Computed values

Task: estimate the DFT (r2SCAN) result for AgCu₂PS₄ [I4̄2m, no. 121].
Answer: ratio of bulk to shear moduli (K/G) 3.07, longitudinal speed of sound 5.03 km/s, S-wave velocity V_S 2.40 km/s, Debye sound velocity v_D 2.70 km/s, T_D 304 K and glass limit of κ_lat 0.78 W m-1 K-1

Q: What does hybrid DFT (HSE06) give for sodium cobalt neptunium oxide (NaCoNp₂O₈) [Cmmm, no. 65]?
A: The theoretical E_g^dir is 2.36 eV.